When B on C's site next to P on Si's site in 3C-SiC in F-43m (3C polytype, charge +1, spin 1/2, about Cs symmetry, nucleus: Si with 3 C at 1.87 to 1.90 Å and 1 B at 2.01 Å, 2.01 Å from the atom with the most spin, mean of 2 alike) is calculated with r2SCAN on HSE06 geometries (remark: probably depends on the cell's size; the isotropic part lacks core polarization), the isotropic ²⁹Si hyperfine coupling a is -4.18 MHz and the axial ²⁹Si hyperfine coupling b (A∥ = a + 2b) is -11.9 MHz.
We ran r2SCAN on HSE06 geometries on interstitial Cu in diamond cubic Si in Fd-3m (charge 0, spin 1/2, about Td symmetry, nucleus: Si with 4 Si at 2.36 Å, 7.09 Å from the atom with the most spin, mean of 12 alike) (remark: probably depends on the cell's size; the isotropic part lacks core polarization) and found that its isotropic ²⁹Si hyperfine coupling a is -2.38 MHz and its axial ²⁹Si hyperfine coupling b (A∥ = a + 2b) is -0.24 MHz.